DFT results

Formula	Space group	Case	Functional	Remark	ΔE_sub [eV]
Zr2SnSiO8	I-4m2	Al substituting for Si, 1 in 4	PET-OMat-S (machine-learned potential)	-	1.6
pyrite-type PdSe2	-	I substituting for Se, 1 out of 16	PBE	-	0.7
HgTe	P3221, No. 154	Zn substituting for Hg, 1 out of 12	PET-OMAD-S (machine-learned potential)	-	-0.3
GaAl2N3	Pm, No. 6	Ti substituting for Ga (site 1 of 2), 1 out of 4	PBE	-	-0.4
Pt3TeSe5	P3m1, No. 156	Bi substituting for Pt (site 2 of 3), 1 out of 12	r2SCAN+D3(BJ)	-	1.1
ordered Sc0.5Al0.5N	R-3m, No. 166	C substituting for N, 1 out of 14	r²SCAN	doubtful: it includes the strain energy of another functional's geometry	4.3
ReMoO6	P4mm	Nb substituting for Mo, 1 in 4	PET-OMAD-S (machine-learned potential)	-	-1.5
Pd	-	Ir substitutional, 1 out of 27	LAK	doubtful: it includes the strain energy of another functional's geometry	0.7
zinc-blende GaAs	F-43m	Fe substituting for Ga, 1 in 16	MACE-MPA-0 (machine-learned potential)	-	1.5
Si3C2Ge	I-4m2	N substituting for C, 1 in 10	PBE	-	0.1
cadmium dolomite (MgCdC2O6)	-	Ca substituting for Mg, 1 out of 4	PBE	-	-0.9
CaCuP	P63/mmc	Ge substituting for P, 1 in 8	PBEsol	-	1.3